First-principles data

| crystal | symmetry | system | theory | remark | result |
|---|---|---|---|---|---|
| clean (001) surface of monoclinic HfO2 | - | ordered monolayer of the thiol C10H5F17S (R-SH → RS* + H*, R = 1H,1H,2H,2H-perfluorodecyl, H* on a surface anion), 2.53 × 10¹⁴ molecules/cm², 2 per cell | optB88-vdW on rev-vdW-DF2 geometries | not checked against measurements | energy change per molecule on reaction of the gas with the uncoated surface (negative if energy is released) -2.73 eV |
| hydroxylated α-Al2O3(0001), with 15.3 bridging OH per nm² | - | reaction O-H* + O-HfCl3* → (O)2HfCl2* + HCl (later ligand exchange; following O-H* + HfCl4 → O-HfCl3* + HCl; the grafted Hf is bonded to one O and two OH of the surface), 1.37 nm² cell | rev-vdW-DF2//r2SCAN+rVV10 | r2SCAN+rVV10 missed its lab check on barriers; a lower path may exist | forward reaction barrier, E_a,fwd 1.68 eV; reverse activation barrier with an intermediate as starting state 0.79 eV; overall energy barrier including desorption (largest rise from any state to a later one) 2.01 eV |
| bare RuAl(110) | - | surface Ru atom (bonded to 6 Al and 4 Ru, and to F of the adsorbate; level with the adsorbate-free surface's top heavy atom) beside intact adsorbed MoF6, coverage 1.00 per nm² | r2SCAN ΔSCF on r2SCAN+rVV10 geometries | its lab check passed, but had no case like this; partly dissociated, with a bond stretched by over 18%; at best metastable, as a reacted form is lower | Ru 3d5/2 BE shift from the substrate signal -0.05 eV; initial-state term of ΔE_B(Ru 3d5/2) relative to the substrate line 0.06 eV; final-state relaxation term in BE(Ru 3d5/2) − BE(substrate Ru 3d5/2) -0.11 eV |
| reaction HF + SiHF(GeH3)2 → SiF2(GeH3)2 + H2 in aqueous solution | - | purely implicit solvation in pure water, undissociated molecules at 1 M | PBE0-D3(BJ)/SMD//B3LYP-D4 | checked against only a few measurements; the continuum hydrates HF too weakly | ΔG of reaction (25 °C) -96.0 kJ mol⁻¹ |
| α-quartz silicon dioxide | P3221 | fluorine–hafnium complex (FO–HfSi), charge +1, atom: O with 1 Si at 1.62 Å and 1 Hf at 1.89 Å, 1.9 Å from the defect | r2SCAN meta-GGA | - | net Bader charge on O in the ground state -1.40 e; O Bader charge variation ΔQ with respect to the perfect lattice 0.22 e |
| zirconium sulfocarbide MAX phase | P63/mmc | geometry optimized at the r²SCAN level | r2SCAN + SOC | - | ⟨v_F⟩ 6.34 ×10⁵ m/s |
| amorphous InGaZnO4 (cooled at 3 K/ps) | - | Zn atom (bonded to 4 O; 3.24 Å from the defect) at an O vacancy holding one H (charge -1; as H on metal; the missing O was bonded to 2 In and 1 Ga; nearest metals Ga at 1.5 Å, In at 1.8 Å, In at 2.3 Å, Zn at 3.1 Å and Zn at 3.2 Å) | HSE06 on r2SCAN geometries | such values missed their lab check; a learned potential made the glass; it may ionize in a larger cell; metals trap two of the electrons, and in HSE06 such forms are almost never as stable as charge +1 | ⁶⁷Zn quadrupolar coupling constant C_Q -19.8 MHz |
| o-Hf0.5Zr0.5O2 (Pca2₁, polar) | - | (001)-oriented film at +2% epitaxial strain, biaxial, one Hf16Zr16O64 special quasirandom structure, uniform switching in which polar layers become spacers and vice versa | HSE06 on r2SCAN+rVV10 geometries | - | computed band gap (at the transition state) 5.8 eV |
| AlCl2I(ads) on IrAl(110) with Al/Ir termination | - | - | r2SCAN+rVV10//rev-vdW-DF2 | the same calculation in rev-vdW-DF2 missed its lab check | adsorption energy, with more negative values meaning stronger binding -3.03 eV; ΔE_form (ref. Al(s), HCl(g), HI(g), H2(g)) -6.05 eV |
| a free-standing (100) film of 6 cation layers cut from monoclinic (P21/c) Hf0.5Zr0.5O2 | - | Hf and Zr in alternate planes, with 2 NH3 taken up on each face per 27 Å² cell | r2SCAN+rVV10 | not checked against measurements | distance between cation planes 1 and 2, counting inward from the surface (average of top and bottom faces) 2.217 angstrom; distance between cation planes 2 and 3, counting inward from the surface (average of top and bottom faces) 2.793 angstrom; distance between cation planes 3 and 4, counting inward from the surface (average of top and bottom faces) 2.242 angstrom |
| P21/c monoclinic phase of Hf0.5Zr0.5O2 with Ca dopants at 6.25% of cation sites and charge-neutralizing O vacancies at 3.12% of sites | - | coherent with the (001) plane of the polar phase at -2% biaxial strain, in its own most stable orientation, one SQS supercell (Hf15Zr15Ca2O62) | HSE06 on r2SCAN+rVV10 geometries | not checked against measurements | computed band gap (counting any defect levels) 5.4 eV |
| dissociative electron attachment to gas-phase H2SO4 forming OH⁻ and SO2(OH) | - | parent molecule: sulfuric acid | ωB97M-V//ωB97X-D3(BJ) | not checked against measurements | thermochemical threshold at 0 K 2.17 eV |